Simulation summary

vdW-DF2 gives tetragonal CoTe<sub>2</sub>Zn [P-4m2] a maximum atom-resolved spin moment of 1.977 μB.
PBEsol+SOC gives BaFeSbO6 [P312] (spins alternating (0001) planes) a maximum atom-resolved spin moment of 2.269 μB and a magnitude of the largest atomic orbital magnetic moment of 0.002 μB.